Computed values

Mo3Co2Si3 in Cmcm was studied in DFT (PBE), where its theoretical band gap equals 0.0 eV.
The (11-20) surface of GeSi3 in #156 (H-terminated 9.6 Å slab) was studied in DFT (PBEsol), where its electron affinity (EA) equals 3.4 eV.